With r2SCAN+rVV10, we obtain for the ligand transfer Cl* + SiI(CH3)3 → I* + SiCl(CH3)3, which hands I to a top Mg atom (originally bonded to 5 Cl) on MgCl2(10-14) facet (1.56 nm² cell) (remark: this method missed its lab check on barriers; includes a rearrangement after desorption) an effective barrier including desorption, defined as the largest rise from any state to a later state of 1.19 eV.
Calculations on an In atom (bonded to 5 O at 2.09 to 2.28 Å) in amorphous In-Zn oxide (In:Zn = 1:3) (defect-free, quenched sample 5) with r2SCAN with semicore states (remark: such values missed their lab check, which had only other elements; a learned potential made the glass) yield a ¹¹⁵In quadrupolar coupling constant C_Q of 195 MHz.
Calculations on wurtzite GaN with 8.33% Ca and 8.33% Si on the cation sublattice ((0001) film at 0% biaxial strain, one quasi-random Ga40Ca4Si4N48 cell) with r2SCAN+rVV10 (remark: not checked against measurements) yield an ε⊥^S (static, E ⊥ c) of 10.08 and an ε∥(0) for E ∥ c at fixed strain of 11.01.
Calculations on Cu incorporated on the Sn sublattice in tetragonal rutile SnO2 (net spin 3 μB at charge 0 and 2 μB at charge -1) with HISS (remark: the spin is unsure; such barriers missed their lab check, and real ones can be far lower) yield an activation barrier for capture of an electron at charge 0, Marcus model of 0.38 eV and a hole capture barrier from Marcus theory (initial charge state -1) of 0.01 eV.